| Compound | Symmetry | Case | Method | Result | measured |
|---|---|---|---|---|---|
| triclinic Li2AlCl5 | P-1 | - | r²SCAN+rVV10 | D_calc 2.12 g cm⁻³; energy relative to competing phases 17 meV per atom; atomisation energy per atom 3.68 eV per atom | - |
| hexagonal TiRuP2 | P-6m2 | - | DFT (r2SCAN) | D_calc 5.97 g cm⁻³; atomisation energy per atom 5.16 eV per atom; DOS at E_F 0.715 per eV per atom | - |
| trigonal barium iodide | P-3m1 | spin-unpolarized | r²SCAN+rVV10 | D_calc 4.23 g cm⁻³; atomisation energy per atom 3.70 eV per atom | BaI2 (Pnma): density 5.15 g/cm³ (printed as specific gravity), cohesive energy 3.55 eV per atom (heats of formation) |
| tetragonal RbPd4H3 | P4/mmm | - | DFT-PBEsol | D_calc 7.25 g cm⁻³; DOS at E_F 0.56 per eV per atom | - |
| monoclinic KBS3 | Cc | - | DFT (r2SCAN) | D_calc 2.16 g cm⁻³; energy relative to competing phases 13 meV per atom; atomisation energy per atom 4.00 eV per atom | - |
| Na2MoO4 | Fd-3m | - | DFT (r2SCAN) | D_calc 3.67 g cm⁻³; energy relative to competing phases -103 meV per atom; atomisation energy per atom 4.97 eV per atom | density 3.6 g/cm³ (cubic, H1_1 type) |
| tetragonal Mg5Cu2Ge | I4/mcm | - | DFT (r2SCAN) | D_calc 3.63 g cm⁻³; energy relative to competing phases 99 meV per atom; atomisation energy per atom 2.62 eV per atom; DOS at E_F 0.30 per eV per atom | - |
| CuSeS | P213 | - | DFT-PBEsol | D_calc 5.72 g cm⁻³; DOS at E_F 0.55 per eV per atom | - |
| InTaSe2 | P-6m2 | - | r²SCAN+rVV10 | D_calc 8.07 g cm⁻³; energy relative to competing phases -17 meV per atom; atomisation energy per atom 4.84 eV per atom; DOS at E_F 0.36 per eV per atom | - |
| layered LiRhO2 | - | - | DFT (r2SCAN) | D_calc 6.23 g cm⁻³ | - |
| tetragonal LiCaBiTe | P4/nmm | - | r²SCAN+rVV10 | D_calc 5.82 g cm⁻³; energy relative to competing phases 73 meV per atom; atomisation energy per atom 3.33 eV per atom; DOS at E_F 0.20 per eV per atom | - |
| orthorhombic Ba2ZnO3 | Cmcm | - | DFT (r2SCAN) | D_calc 5.92 g cm⁻³; energy relative to competing phases 56 meV per atom; atomisation energy per atom 4.75 eV per atom | - |
| rhombohedral Na3HgTl | R3m | - | DFT (r2SCAN) | D_calc 6.08 g cm⁻³; energy relative to competing phases 25 meV per atom; atomisation energy per atom 1.32 eV per atom; DOS at E_F 0.31 per eV per atom | - |
| tetragonal LaPtSi | I4_1md | - | DFT (r2SCAN) | D_calc 9.02 g cm⁻³; energy relative to competing phases -79 meV per atom; atomisation energy per atom 6.01 eV per atom; DOS at E_F 0.63 per eV per atom | - |
| tetragonal Li2HgO2 | I4/mmm | - | r²SCAN+rVV10 | D_calc 5.97 g cm⁻³; atomisation energy per atom 3.43 eV per atom | - |
| orthorhombic V2ReAl2Si4 | C222 | - | DFT-PBEsol | D_calc 6.39 g cm⁻³; DOS at E_F 0.49 per eV per atom | - |